First-principles data

Formula & Space group & Functional & Remark & Result \\
\hline
intermetallic NiPt$_2$Pd & P4/mmm & LDA & doubtful & average volume per atom 13.5 Å^3/atom \\
TiPtSe$_4$ (titanium platinum selenide) & P$\bar{3}$m1 & LDA & - & mean density of states in a window of roughly ±0.2 eV centred on E$_F$ 0.312 states/eV per atom \\